DFT results

HSE06 on r²SCAN geometries predicts that an H atom (neighbours Ga at 1.60 Å (which has 3 O), Zn at 2.05 Å (4 O); nearest O at 2.78 and 2.83 Å) at interstitial H (charge -1; as H on metal; nearest metals Ga at 1.6 Å, Zn at 2.1 Å, Ga at 3.2 Å, Zn at 3.4 Å and In at 3.7 Å) in amorphous InGaZnO4 of low density (4.75 g/cm³) (remark: such values missed their lab check, which had only other elements; a learned potential made the glass; usually not the lowest form at this charge) has a C_Q(²H) of 0.066 MHz and a η (EFG) of 0.23.
LAK on r²SCAN geometries predicts that an H atom (neighbours Zn at 1.68 Å (which has 3 O), Ga at 1.90 Å (4 O), Zn at 2.22 Å (4 O); nearest O at 2.42 and 2.46 Å) at an O vacancy holding one H (charge -1; as H on metal; the missing O was bonded to 2 Ga and 2 Zn; nearest metals Ga at 1.3 Å, Zn at 1.8 Å, Zn at 2.0 Å, Zn at 3.1 Å and Ga at 3.6 Å) in amorphous mixed oxide of indium, gallium and zinc in the atomic proportions 1:3:6 (remark: such values missed their lab check, which had only other elements; a learned potential made the glass; metals trap two of the electrons, and in HSE06 such forms are almost never as stable as charge +1; includes a lasting rearrangement of the glass) has a C_Q(²H) of 0.043 MHz and a η (EFG) of 0.30.